Simulation summary

Crystal & Method & Result \\
\hline
Pm-3m Cu3Au(111) on P-3c1 Mg4Ta2O9(0001) & r2SCAN+rVV10 & shortest nearest-neighbor distance across the interface 2.85 Å; interface dipole barrier 0.865 eV \\
R3̄m MgAl₂Se₄(0001) covered by P3̄m1 TiTe₂(0001) & r2SCAN+rVV10 & shortest nearest-neighbor distance across the interface 4.02 Å; interface dipole barrier 0.164 eV \\
R3m InSe(0001) covered by P6₃/mmc Mg(0001) & r2SCAN+rVV10 & shortest nearest-neighbor distance across the interface 2.86 Å; interface dipole barrier -0.418 eV \\
Pm-3m Cu3Au(110) on R-3m B6P(10-11) & r2SCAN+rVV10 & shortest nearest-neighbor distance across the interface 2.08 Å; interface dipole barrier -1.08 eV \\
Pm-3m NdHg(111) on P3121 GaPO4(0001) & r2SCAN+rVV10 & shortest nearest-neighbor distance across the interface 2.26 Å; interface dipole barrier -0.854 eV \\
C2/m As₂Te₃(001) covered by P3̄m1 Sb₂Te(0001) & r2SCAN+rVV10 & shortest nearest-neighbor distance across the interface 3.06 Å; interface dipole barrier -0.0178 eV \\
Ia3̄ La₂O₃(110) covered by Im3̄m Mo(110) & r2SCAN+rVV10 & shortest nearest-neighbor distance across the interface 1.94 Å; interface dipole barrier 3.22 eV \\
P3₁21 GeO₂(101̄1) covered by Fm3̄m Pt(111) & r2SCAN+rVV10 & shortest nearest-neighbor distance across the interface 1.97 Å \\
P2₁/m HfS₃(001) covered by R3m NiS(112̄0), coincidence cell 2 & r2SCAN+rVV10 & shortest nearest-neighbor distance across the interface 3.23 Å; interface dipole barrier 0.173 eV \\
P4₂/mnm SnO₂(110) covered by Fddd TiSi₂(111) & r2SCAN+rVV10 & shortest nearest-neighbor distance across the interface 1.72 Å; interface dipole barrier -1.43 eV \\
P2/c InNbO₄(010) covered by Fm3̄m Ag(111) & r2SCAN+rVV10 & shortest nearest-neighbor distance across the interface 2.31 Å; interface dipole barrier -0.354 eV \\
P42/mnm IrO2(110) on P42/mnm MgF2(110) & r2SCAN+rVV10 & shortest nearest-neighbor distance across the interface 2.01 Å; interface dipole barrier 0.0358 eV \\
F4̄3m InP(110) covered by Pnma TiSi(110) & r2SCAN+rVV10 & shortest nearest-neighbor distance across the interface 2.25 Å; interface dipole barrier -0.367 eV \\
R3̄c Ga₂O₃(0001) covered by P4/mmm NbIr(101) & r2SCAN+rVV10 & shortest nearest-neighbor distance across the interface 2.05 Å; interface dipole barrier 0.168 eV \\
P6₃mc BeO(101̄0) covered by P6₃/mmc Zn(0001) & r2SCAN+rVV10 & shortest nearest-neighbor distance across the interface 2.27 Å; interface dipole barrier 0.862 eV \\
P3̄m1 SrZn₂P₂(0001) covered by P6₃/mmc Ho(0001) & r2SCAN+rVV10 & shortest nearest-neighbor distance across the interface 2.71 Å; interface dipole barrier -0.637 eV \\
Cm B₄C(010) covered by I4̄2d AgInTe₂(110) & r2SCAN+rVV10 & shortest nearest-neighbor distance across the interface 2.17 Å; interface dipole barrier 0.405 eV \\
Fm-3m YSb(100) on P63mc CdS(11-20) & r2SCAN+rVV10 & shortest nearest-neighbor distance across the interface 2.74 Å; interface dipole barrier -0.717 eV \\
F4̄3m ZnSe(100) covered by P4/mmm BaNb₄O₆(001), coincidence cell 2 & r2SCAN+rVV10 & shortest nearest-neighbor distance across the interface 1.94 Å; interface dipole barrier -1.89 eV \\
P63/mmc Mo2GaC(0001) on P42/nmc ZrO2(101), fit 2 & r2SCAN+rVV10 & shortest nearest-neighbor distance across the interface 2.12 Å; interface dipole barrier 0.232 eV \\
Pm3̄m YbPd(111) covered by Fm3̄m Pt(111) & r2SCAN+rVV10 & shortest nearest-neighbor distance across the interface 2.71 Å \\
Pm3̄m BaZrO₃(100) covered by Im3̄m Ta(100) & r2SCAN+rVV10 & shortest nearest-neighbor distance across the interface 2.08 Å; interface dipole barrier 1.30 eV \\
Cmcm TiSi₂(010) covered by Im3̄m Li(100), coincidence cell 3 & r2SCAN+rVV10 & shortest nearest-neighbor distance across the interface 2.47 Å; contact potential difference (CPD) -2.37 eV \\
Cmcm BaPd(010) covered by P6̄2m Pd₂Si(101̄0) & r2SCAN+rVV10 & shortest nearest-neighbor distance across the interface 2.38 Å; contact potential difference (CPD) 2.56 eV \\